DFT results

crystal  symmetry  system  theory  result
ordered Zr0.5Ti0.5Sn  Pmn21, no. 31  biaxially strained by -0.75% in the (010) plane  DFT-PBEsol  atomic volume 20.9 Å³/atom
Pb2ZrTiO6  Pmm2  started as Pm  MACE-MPA-0 (machine-learned potential)  atomic volume 14.7 Å³/atom
HgAs2O6  P-31m  +0.75% biaxial strain in the (0001) plane  DFT-PBEsol  lowest ω_opt(Γ) (< 0 if imaginary) 98.05 cm-1; ε∞ (isotropic average) 5.115; polarization-averaged long-wavelength refractive index 2.262
ordered Sn0.5Ge0.5S  -  nanosheet, -1.5% in-plane uniaxial strain perpendicular to the shortest lattice vector  HSE06@PBE  computed energy gap 1.51 eV